{"formula": "CuIn4AlTe8", "sg": "P-42m", "xc": "HISS", "theoretical smallest direct gap [eV]": 1.436}
{"formula": "ScInW2O8", "sg": "P-3m1", "case": "at 4 GPa", "xc": "CAM-B3LYP", "theoretical smallest direct gap [eV]": 6.756}
{"formula": "Cs2NaRhF6", "sg": "Fm-3m", "case": "(001) plane strained biaxially by +1.5%", "xc": "DFT-HSE06", "theoretical smallest direct gap [eV]": 4.377}
{"formula": "YPO2S", "sg": "P3m1", "xc": "DFT-HSE06", "theoretical smallest direct gap [eV]": 3.399}
{"formula": "CaCdAsCl", "sg": "R-3m", "case": "at the lattice parameters of CaZnAsCl", "xc": "B3LYP", "theoretical smallest direct gap [eV]": 2.510}
{"formula": "SrCa3O4", "sg": "Pm-3m", "xc": "rSCAN", "theoretical smallest direct gap [eV]": 3.937}
{"formula": "Na3VS2Se2", "sg": "Fmm2", "xc": "DFT-r2SCAN", "theoretical smallest direct gap [eV]": 1.005}
{"formula": "BaAl2S4 (barium aluminum sulfide)", "sg": "Cccm", "xc": "AM05", "theoretical smallest direct gap [eV]": 3.838, "experiment": "BaAl2S4 (cubic, Pa-3): band gap = 4.1 eV"}
{"formula": "Al3PAsSb", "sg": "Cm", "xc": "DD-RSH-CAM", "theoretical smallest direct gap [eV]": 1.490}
{"formula": "Cs2RbGaF6", "sg": "Fm-3m", "xc": "vdW-DF-cx", "theoretical smallest direct gap [eV]": 6.261}
{"formula": "Ag2CdGeS2Se2", "sg": "Fmm2", "case": "on the lattice of Ag2CdSnS2Se2", "xc": "DFT-HSE06", "theoretical smallest direct gap [eV]": 1.036}
{"formula": "TlSbF6 (thallium(I) hexafluoroantimonate)", "sg": "R-3m", "case": "[1-100], [11-20] shear strain component = +1.5%", "xc": "DD-RSH-CAM", "theoretical smallest direct gap [eV]": 8.343}
{"formula": "Fe2GaV", "sg": "Fm-3m", "xc": "DFT-HSE06", "theoretical smallest direct gap [eV]": 1.830}
{"formula": "Cd2ZrO4", "sg": "Imma", "xc": "r2SCAN+D3(BJ)", "theoretical smallest direct gap [eV]": 2.450}
{"formula": "AsP3O4F4", "sg": "P1", "xc": "DFT (LDA)", "theoretical smallest direct gap [eV]": 3.854}
{"formula": "Pb5SnSe6", "sg": "P-3m1", "xc": "DD-r2SCANH", "theoretical smallest direct gap [eV]": 0.621}
{"formula": "RbZnP", "sg": "P4/nmm", "case": "at the lattice parameters of KZnP", "xc": "DFT (LDA)", "remark": "doubtful: the gap is so narrow that the bands may be crossed or inverted", "theoretical smallest direct gap [eV]": 0.122}
{"formula": "ZnHfO3", "sg": "R3c", "case": "uniaxially strained by +1.5% along [1-100]", "xc": "DFT-HSE06", "theoretical smallest direct gap [eV]": 5.304}
{"formula": "chalcopyrite zinc silicon diphosphide", "xc": "DD-RSH-CAM", "theoretical smallest direct gap [eV]": 1.959, "experiment": "smallest direct gap = 2.96 eV (chalcopyrite, 298 K, at Gamma)"}
{"formula": "GaAlB2N4", "sg": "Amm2", "case": "(001) plane strained biaxially by +0.8%", "xc": "DFT-HSE06", "theoretical smallest direct gap [eV]": 4.416}
{"formula": "CsRbLa2O4", "sg": "P-6m2", "case": "biaxially strained by +3% in the (0001) plane, cell otherwise fixed", "xc": "revM11", "theoretical smallest direct gap [eV]": 9.589}
{"formula": "AlNbO4 (aluminum orthoniobate)", "sg": "P2/c", "xc": "DD-RSH-CAM", "theoretical smallest direct gap [eV]": 6.091}
{"formula": "BSe", "sg": "P-3m1", "xc": "HSE06+D3(BJ)", "theoretical smallest direct gap [eV]": 4.029}
{"formula": "GaVO4 (gallium orthovanadate)", "sg": "Cmcm", "case": "at the lattice parameters of AlVO4", "xc": "DFT-PBEsol", "theoretical smallest direct gap [eV]": 3.224}
{"formula": "chalcopyrite CuGaS2", "sg": "I-42d", "case": "-3% uniaxial strain along [110]", "xc": "HISS+SOC", "theoretical smallest direct gap [eV]": 2.928, "energy relative to the unstrained cell [meV/atom]": 5.805, "uniaxial stress, positive in tension [GPa]": -3.329, "experiment": "unstrained CuGaS2 (chalcopyrite, I-42d): band gap = 2.5 eV (298 K)"}
{"formula": "RbCN", "sg": "Pmmn", "xc": "DFT-HSE06", "theoretical smallest direct gap [eV]": 7.138, "hole mass (harmonic mean over directions) [m_e]": 3.519}
{"formula": "Cs3RbAu2AsP", "sg": "Pm", "xc": "PBEsol0", "theoretical smallest direct gap [eV]": 2.125}
{"formula": "SnSb2Te4", "sg": "R-3m", "case": "uniaxially strained by -1.5% along [1-100], zero transverse strain", "xc": "LC-ωPBE", "theoretical smallest direct gap [eV]": 3.403}
{"formula": "MgCdS2", "sg": "R3m", "case": "-0.5% uniaxial strain along [0001]", "xc": "evGW0@r2SCAN", "theoretical smallest direct gap [eV]": 3.492}
{"formula": "KSnAs", "sg": "R3m", "xc": "PBEsol0", "theoretical smallest direct gap [eV]": 1.607}
{"formula": "HfSn2S2Se4", "sg": "P3m1", "xc": "HISS", "theoretical smallest direct gap [eV]": 1.964}
{"formula": "Pb4SSe2Te", "sg": "P4mm", "xc": "M11", "theoretical smallest direct gap [eV]": 4.713}